{"formula": "otherwise bare Ge(001)-(2×1)", "case": "reaction SiHCl2* → SiCl2* + H* (decomposition of an adsorbed fragment; the group's H moves to a surface Ge atom that is bonded to its site, and its Si atom bonds to a surface Ge atom that is bonded to its site) at neighbouring atoms of two dimers in one row (Ge-SiHCl2 and Ge-H), 2.56 nm² supercell", "xc": "r2SCAN+rVV10", "remark": "the reference surface relaxed to a lower form", "H-Ge distance at the transition state (a bond that the reaction forms) [Å]": 1.60, "Si-Ge distance at the transition state (a bond that the reaction forms) [Å]": 2.55, "Si-H distance at the transition state (a bond that the reaction breaks) [Å]": 2.19, "lower bound on the transition state's imaginary frequency [cm-1]": 238}
{"formula": "otherwise clean Si0.5Ge0.5(001)-(2×1) strained to the Si lattice constant (−2.0%)", "case": "reaction NH* → N* + H* (decomposition of an adsorbed fragment; the group's H moves to a surface Ge atom that is bonded to its site) bridging neighbouring atoms of two dimers in one row (Si and Si), 2.36 nm² supercell", "xc": "r2SCAN+rVV10", "remark": "one random arrangement of the alloy; the surface rearranged as it relaxed", "H-Ge distance at the transition state (a bond that the reaction forms) [Å]": 1.70, "N-H distance at the transition state (a bond that the reaction breaks) [Å]": 1.76, "lower bound on the transition state's imaginary frequency [cm-1]": 1089}